Computed values

HSE06+D3(BJ) run on rhombohedral VTe₂ (space group R3m, #160) finished: magnetic moment per atom = 0.3 Bohr magnetons per atom
r²SCAN run on orthorhombic HfMoZrCN₂ (space group Cmcm, #63) finished: d_max from N to its first coordination shell = 2.345 Å
LDA run on tetragonal Cs₂PdH₂ (space group I4/mmm, #139) (remark: without LO-TO splitting) finished: highest phonon wavenumber at q = 0 (without LO–TO splitting) = 1766 cm⁻¹
optB88-vdW run on BaSnZnSb2 (space group Cmc21) (remark: doubtful: it includes the strain energy of another functional's geometry) finished: ΔHf = -0.5 eV per atom